Simulation summary

Calculations on an O atom (bonded to 1 In and 2 Ga; 3.27 Å from the defect) at interstitial H (charge +1; as a hydroxyl; nearest metals Zn at 2.3 Å, In at 2.7 Å, In at 2.7 Å, In at 2.8 Å and Zn at 3.0 Å) in amorphous InGaZnO4 (cooled at 3 K/ps) with LAK on r²SCAN geometries (remark: such values missed their lab check; a learned potential made the glass) yield a ¹⁷O C_Q of 4.49 MHz.